First-principles data

| compound | symmetry | system | method | remark | result |
|---|---|---|---|---|---|
| amorphous SiO2 with 4.1 OH per nm² | - | band of the O-H stretch of hydrogen-bonded OH bonded to Si (the lower in wavenumber of 2 such; one mode per cell) at the reacting site before the step O-H* + O-MoCl4* → (O)2MoCl3* + HCl (earlier: MoCl5 binds at O-H and loses Cl as HCl), 1.5 nm² cell | r2SCAN+rVV10 | one small patch, and a learned potential made the glass | mean length of the stretching bonds 0.972 Å; Cartesian force constant between the bond's two atoms (along the bond) 44.0 eV/Å²; hydrogen-bond length from H to Cl 2.23 Å |
| gaseous CH2=NH | - | name: methanimine | binary-encounter-Bethe (BEB) theory on G0W0 levels//ωB97X-D3(BJ) | not checked against measurements | total electron-impact ionization cross section at 12 eV 0.102 Å²; total electron-impact ionization cross section at 15 eV 0.552 Å²; total electron-impact ionization cross section at 20 eV 1.51 Å²; total electron-impact ionization cross section at 30 eV 3.09 Å²; total electron-impact ionization cross section at 50 eV 4.49 Å²; total electron-impact ionization cross section at 70 eV 4.85 Å² |
| amorphous In-Ga oxide (In:Ga = 1:2) | - | O atom (bonded to 1 In and 2 Ga; 3.79 Å from the defect) at interstitial H (charge +1; as a hydroxyl; nearest metals Ga at 2.3 Å, Ga at 2.5 Å, Ga at 2.6 Å, In at 2.8 Å and In at 2.9 Å) | DFT (r2SCAN) | such values missed their lab check; a learned potential made the glass | quadrupole coupling C_Q of ¹⁷O 4.79 MHz; field-gradient asymmetry η 0.35 |
| CH3CH(CH3)OH* dissociation to CH3CH(CH2)OH* and H* on the Mo(110) surface at a Cp precoverage of 2.3 nm⁻² | - | cell cross-section 1.75 nm^2 | harmonic transition-state theory on optB88-vdW//rev-vdW-DF2 | the same calculation in rev-vdW-DF2 missed its lab check on clean surfaces' barriers; any barrier to entering the layer is left out; may be too fast, as any rise to the separated fragments isn't counted | log10 of the reaction probability per collision from the gas (300 °C, if the layer doesn't block it) -3.0 |
| AlInP2 | P-4m2 | Au on the Al site (Au_Al) | DD-RSH-CAM | this charge state isn't settled | distance from the Au atom to its nearest neighbour, P (charge +1) 2.39 Å; displacement of the Au atom from the lattice site (charge +1) 0.18 Å; distance from the Au atom to its nearest neighbour, P (charge 0) 2.43 Å; displacement of the Au atom from the lattice site (charge 0) 0.03 Å; distance from the Au atom to its nearest neighbour, P (charge -1) 2.45 Å; displacement of the Au atom from the lattice site (charge -1) 0.04 Å |
| bond scission in Ti(CH3)Cl3* yielding Ti(CH3)Cl2* + Cl* on Al-terminated Al3Ti(110) after adsorption of an additional 17.1 Al atoms nm⁻² | - | cell cross-section 1.4 nm^2 | harmonic transition-state theory on optB88-vdW//rev-vdW-DF2 | the same calculation in rev-vdW-DF2 missed its lab check on clean surfaces' barriers; DFT didn't follow the whole path; may be too fast, as any rise to the separated fragments isn't counted | log10 of the forward rate constant in s⁻¹ (200 °C) 10.5; log10 of the forward rate constant in s⁻¹ (300 °C) 10.7; log10 of the forward rate constant in s⁻¹ (400 °C) 10.9; log10 of the reaction probability per collision from the gas (300 °C) -0.5 |
| amorphous indium-zinc oxide (2:1 In:Zn) | - | O atom (bonded to 3 In; 3.92 Å from the defect) at interstitial H (charge +1; as a hydroxyl; nearest metals In at 2.6 Å, In at 2.6 Å, In at 2.9 Å, In at 3.4 Å and In at 3.5 Å) | LAK on r2SCAN geometries | such values missed their lab check; a learned potential made the glass | quadrupole coupling C_Q of ¹⁷O 4.03 MHz |
| amorphous phase of In-Ga-Zn-O with 2:1:1 cation stoichiometry | - | O atom (bonded to 3 In; 3.26 Å from the defect) at interstitial H (charge +1; as a hydroxyl; nearest metals Ga at 2.3 Å, In at 2.6 Å, In at 2.8 Å, Ga at 3.1 Å and In at 3.2 Å) | LAK on r2SCAN geometries | such values missed their lab check; a learned potential made the glass; includes a lasting rearrangement of the glass | quadrupole coupling C_Q of ¹⁷O 4.04 MHz |
| first transition state in the aqueous cleavage of the Si-N bond of Si(OSiH3)(NH2)2-NHSiH3 (a cluster model of silicon oxynitride) by H2F3⁻ | - | 3 further explicit waters, etchant at 1 mol/L, associative path; at this point: Si-F forms | ωB97M-V/SMD//B3LYP-D4 | - | Si-N Wiberg bond order (bond to the leaving group) 0.82; intrinsic atomic orbital charge on the central Si 1.81 e; intrinsic atomic orbital charge on the leaving N -1.18 e; Si-F Wiberg bond order (forming bond) 0.15 |
| amorphous gallium-zinc oxide (2:1 Ga:Zn) | - | Ga atom (bonded to 4 O at 1.80 to 1.90 Å), defect-free, melt-quenched sample 3 | DFT (r2SCAN) | such values missed their lab check; a learned potential made the glass | quadrupole coupling C_Q of ⁷¹Ga 16.1 MHz; field-gradient asymmetry η 0.39 |
| a Ga vacancy near the interface of pseudomorphic Al0.5Ga0.5N on GaN(0001) | - | 6.2 Å into the GaN from interface 1, the Ga face, (0001), of GaN against Al0.5Ga0.5N, at a site bonded to 4 N, Fermi level at the VBM of GaN, against α-Ga | HISS | one site in one model; the defect moves or rebonds away from this site; a hybrid's energy for a metal is a doubtful reference; not checked against measurements | formation energy (charge +4) 4.44 eV; formation energy (charge +3) 4.99 eV; formation energy (charge +2) 6.37 eV |
| hexagonal La2O3 | P-3m1 | Mn on La's site, charge +1, spin 3/2, about Cs symmetry, nucleus: O with 1 Mn at 1.76 Å and 3 La at 2.41 to 2.44 Å, 1.76 Å from the atom with the most spin | hybrid DFT (HSE06) | this charge is never the stable one | isotropic ¹⁷O hyperfine coupling a -1.58 MHz; axial ¹⁷O hyperfine coupling b (A∥ = a + 2b) 7.20 MHz; quadrupole coupling eQVzz/h of ¹⁷O -6.28 MHz; field-gradient asymmetry η 0.14; net spin on the atom (in its Voronoi cell) 0.004 electrons; net p spin on the atom (in its PAW sphere) -0.007 electrons |
| gaseous RuFCl | - | name: chlorofluororuthenium | G0W0@ωB97X-D3(BJ)//ωB97X-D3(BJ) | not checked against measurements | binding energy of occupied level 1 (counted from the highest, with levels of like energy grouped) 10.3 eV; binding energy of occupied level 2 (counted from the highest, with levels of like energy grouped) 10.4 eV; binding energy of occupied level 3 (counted from the highest, with levels of like energy grouped) 10.9 eV; binding energy of occupied level 4 (counted from the highest, with levels of like energy grouped) 11.8 eV; binding energy of occupied level 5 (counted from the highest, with levels of like energy grouped) 12.3 eV; binding energy of occupied level 6 (counted from the highest, with levels of like energy grouped) 12.7 eV |
| a single C adatom on bare GaAs(110) | - | - | r2SCAN+rVV10 | not checked against measurements; one such structure, met by chance | adsorption energy from the free atom, once it has entered or rearranged the surface -4.590 eV |
| monoclinic ZrO2 | P21/c | C on O's site next to Ga on Zr's site, charge +2, spin 1/2, on the O site with 3 Zr at a mean 2.09 Å, about C1 symmetry, nucleus: Zr with 7 O at 2.05 to 2.28 Å, 3.11 Å from the atom with the most spin | r2SCAN on HSE06 geometries | the isotropic part lacks core polarization; in a test radical the isotropic part was over 25% off the all-electron value | axial ⁹¹Zr hyperfine coupling b (A∥ = a + 2b) -1.55 MHz |
| 4H-SiC | - | As interstitial (As_i), 4H phase, 1 × 10^20 cm^-3 of defects with charge +5, ignoring scattering by free carriers, mean over crystal directions | r2SCAN + T-matrix and Boltzmann transport | this method missed its lab check on dopants that give free carriers; the defect's scattering is probably a little low | lattice thermal conductivity at 300 K (free paths limited by boundaries to 20 nm) 19.6 W/(m K); lattice thermal conductivity at 300 K (free paths limited by boundaries to 100 nm) 37.0 W/(m K); lattice thermal conductivity at 300 K (free paths limited by boundaries to 1000 nm) 71.1 W/(m K) |
| transition state for the gas-phase protolysis reaction SiCl4 + PH3 → PH2SiCl3 + HCl | - | singlet reaction channel | ωB97X-D3(BJ) | - | Si-Cl distance (breaking bond) 3.12 Å; Si-Cl Mayer bond order (breaking bond) 0.18; H-P distance (breaking bond) 1.48 Å; H-P Mayer bond order (breaking bond) 0.72; Si-P distance (forming bond) 2.24 Å; Si-P Mayer bond order (forming bond) 0.92 |
| one F atom on free-standing graphene with a divacancy whose 4 rim atoms each carry one H | - | - | HSE06-D3(BJ) on r2SCAN+rVV10 geometries | barely checked against measurements | binding energy (at its deepest site, against the free atom, positive if bound) 2.38 eV; energy relative to ½ F2 (at its deepest site) -1.62 eV; energy relative to an adatom on the pristine sheet (at its deepest site) -1.14 eV |
| monoclinic HfO2 | P2_1/c | Ti on the Hf site adjacent to S on the O site (Ti_Hf–S_O), charge -1, spin 1/2, on the O site with 3 Hf at a mean 2.08 Å, about C1 symmetry, nucleus: S with 1 Ti at 2.31 Å and 2 Hf at 2.40 to 2.49 Å, part of the defect, 2.31 Å from the atom with the most spin | DD-PBE0 on HSE06 geometries | the isotropic part lacks core polarization | isotropic ³³S hyperfine coupling a -7.48 MHz; axial ³³S hyperfine coupling b (A∥ = a + 2b) -0.79 MHz |
| gas-phase ligand-exchange reaction RhHF5 + SiH4 → RhH2F4 + SiH3F | - | - | PBE0-D3(BJ)//ωB97X-D3(BJ) | not checked against measurements; a species has a lower, rearranged form; a species is a high-lying quartet, not what would really form | reaction enthalpy at 298 K -181.7 kJ/mol |
| initially bare Cu(111), then modified (added H: 6.1 per nm²) | - | recoil ejection of CuH from the surface, kick along the outward normal to the group CuH as a whole with ligands that it shared with its neighbours, which has 9 Cu-Cu, 1 Cu-H and 2 H-Cu bonds to the surface and whose Cu lies 0.94 Å below the highest atom, 0.66 nm² cell at 0 K | DFT (r2SCAN) | - | mean length of its Cu-Cu bonds to the surface (before the kick) 2.55 Å; length of its Cu-H bond to the surface (before the kick) 1.72 Å; mean length of its H-Cu bonds to the surface (before the kick) 1.72 Å; Cu-H bond length within the group (before the kick) 1.73 Å; total Bader charge of the group (before the kick) -0.10 e; Bader charge of the kicked Cu (before the kick) 0.17 e |
| hydroxylated α-Al2O3(1-102) with terminal and bridging OH densities of 4.1 and 4.1 nm⁻² | - | band of the O-H stretch of OH bonded to Al (4 modes per cell) at the reacting site before the step O-H* + HfCl4 → O-HfCl3* + HCl, supercell cross-section 1.2 nm² | DFT (PBEsol) | - | mean length of the stretching bonds 0.968 Å |
| Ir(111) (clean surface) | - | ordered monolayer of the amine C18H39N (R-NH2 → RNH2*, R = octadecyl), 5.24 × 10¹⁴ molecules/cm², 1 per cell | optB88-vdW on rev-vdW-DF2 geometries | not checked against measurements; a thicker slab probably binds a little more strongly | reaction energy per molecule (from the uncoated surface and the gas, negative if favourable) -2.92 eV |
| uncovered (100) face of Si0.5Ge0.5, reconstructed into asymmetric dimers with primitive (2×2) periodicity | - | reacted SiF4 (split into F3Si (on Ge) and F (on Si)), adsorbed at an areal density of 0.82/nm² | r2SCAN on r2SCAN+rVV10 geometries | one random arrangement of the alloy; other products may be lower | shift of the vacuum level by the adsorbate (relative to the adsorbate-free surface) 0.42 eV |